Computed values

Compound	Symmetry	Method	Result
KSmS<sub>2</sub>O<sub>8</sub>	P-1	r²SCAN	volume 13.6 Å³ per atom
wolframite-type TaScO<sub>4</sub>	-	r²SCAN	quadrupole coupling size (Ta) 1047 MHz; highest NQR line (Ta) 218 MHz